Simulation summary

- Fe3NbV2(PO4)6 (space group R3): r2SCAN+U K/G 2.21, longitudinal speed of sound 7.95 km/s, shear wave velocity 4.22 km/s, average sound speed v_avg 4.72 km/s, Debye characteristic temperature 608 K, theoretical minimum κ_L 1.7 W m-1 K-1
- LaPt2GeSb (space group P21/m): r²SCAN (remark: metallic, and in good metals electrons carry most of the heat) K/G 3.65, longitudinal speed of sound 3.89 km/s, shear wave velocity 1.74 km/s, average sound speed v_avg 1.97 km/s, Debye characteristic temperature 212 K, theoretical minimum κ_L 0.54 W m-1 K-1
- La2FeIr4P3 (space group P-4m2): r²SCAN (remark: metallic, and in good metals electrons carry most of the heat) K/G 2.03, longitudinal speed of sound 5.14 km/s, shear wave velocity 2.80 km/s, average sound speed v_avg 3.12 km/s, Debye characteristic temperature 361 K, theoretical minimum κ_L 0.90 W m-1 K-1
- La4Ga2O9 (space group P21/c): r²SCAN K/G 2.36, longitudinal speed of sound 5.65 km/s, shear wave velocity 2.94 km/s, average sound speed v_avg 3.29 km/s, Debye characteristic temperature 386 K, theoretical minimum κ_L 1.0 W m-1 K-1
- lanthanum metaphosphate (space group C2221): r²SCAN K/G 2.59, longitudinal speed of sound 5.51 km/s, shear wave velocity 2.78 km/s, average sound speed v_avg 3.12 km/s, Debye characteristic temperature 385 K, theoretical minimum κ_L 1.1 W m-1 K-1
- Sr2Ca2Sb2S (space group I4/mmm): r2SCAN+rVV10 K/G 1.48, longitudinal speed of sound 4.54 km/s, shear wave velocity 2.70 km/s, average sound speed v_avg 2.99 km/s, Debye characteristic temperature 279 K, theoretical minimum κ_L 0.54 W m-1 K-1
- Pd4Pt2In (space group C2/m): r²SCAN (remark: metallic, and in good metals electrons carry most of the heat) K/G 3.38, longitudinal speed of sound 4.37 km/s, shear wave velocity 2.01 km/s, average sound speed v_avg 2.27 km/s, Debye characteristic temperature 270 K, theoretical minimum κ_L 0.75 W m-1 K-1
- CaY2ZrAs4 (space group P2/m): r²SCAN (remark: metallic, and in good metals electrons carry most of the heat) K/G 1.48, longitudinal speed of sound 5.38 km/s, shear wave velocity 3.21 km/s, average sound speed v_avg 3.55 km/s, Debye characteristic temperature 368 K, theoretical minimum κ_L 0.80 W m-1 K-1
- CoAlW2O8 (space group P-1): r2SCAN+U K/G 2.38, longitudinal speed of sound 6.25 km/s, shear wave velocity 3.25 km/s, average sound speed v_avg 3.63 km/s, Debye characteristic temperature 494 K, theoretical minimum κ_L 1.5 W m-1 K-1
- Y4ScTe5 (space group I4/mmm): r2SCAN+rVV10 (remark: metallic, and in good metals electrons carry most of the heat) K/G 2.34, longitudinal speed of sound 4.14 km/s, shear wave velocity 2.16 km/s, average sound speed v_avg 2.42 km/s, Debye characteristic temperature 237 K, theoretical minimum κ_L 0.51 W m-1 K-1
- La4Sb2AsN2 (space group C2/m): r2SCAN+rVV10 (remark: metallic, and in good metals electrons carry most of the heat) K/G 1.77, longitudinal speed of sound 3.61 km/s, shear wave velocity 2.05 km/s, average sound speed v_avg 2.28 km/s, Debye characteristic temperature 218 K, theoretical minimum κ_L 0.44 W m-1 K-1
- CuAu2Zn (space group P4/mmm): r²SCAN (remark: metallic, and in good metals electrons carry most of the heat) K/G 5.41, longitudinal speed of sound 3.56 km/s, shear wave velocity 1.37 km/s, average sound speed v_avg 1.56 km/s, Debye characteristic temperature 188 K, theoretical minimum κ_L 0.58 W m-1 K-1
- HfNbO4 (space group Cmmm): r²SCAN K/G 2.57, longitudinal speed of sound 6.79 km/s, shear wave velocity 3.44 km/s, average sound speed v_avg 3.85 km/s, Debye characteristic temperature 497 K, theoretical minimum κ_L 1.4 W m-1 K-1
- BaCaIr2Si2 (space group P4mm): r2SCAN+rVV10 (remark: metallic, and in good metals electrons carry most of the heat) K/G 1.23, longitudinal speed of sound 3.60 km/s, shear wave velocity 2.25 km/s, average sound speed v_avg 2.48 km/s, Debye characteristic temperature 258 K, theoretical minimum κ_L 0.55 W m-1 K-1
- LaAuIn (space group Imm2): r²SCAN (remark: metallic, and in good metals electrons carry most of the heat) K/G 2.25, longitudinal speed of sound 3.46 km/s, shear wave velocity 1.83 km/s, average sound speed v_avg 2.04 km/s, Debye characteristic temperature 206 K, theoretical minimum κ_L 0.45 W m-1 K-1
- auricupride (Cu3Au): r²SCAN (remark: metallic, and in good metals electrons carry most of the heat) K/G 3.13, longitudinal speed of sound 4.31 km/s, shear wave velocity 2.04 km/s, average sound speed v_avg 2.30 km/s, Debye characteristic temperature 291 K, theoretical minimum κ_L 0.84 W m-1 K-1 [experimental value: Debye temperature = 285 K (calorimetric, ordered)]